Computed values

At the HSE level, ZrFeOs2B2 (Cmmm) (remark: doubtful: it includes the strain energy of another functional's geometry) shows an excess enthalpy over a mechanical mixture of P6/mmm ZrFe3B2 and P6/mmm ZrOs3B2 of -134.9 meV per atom.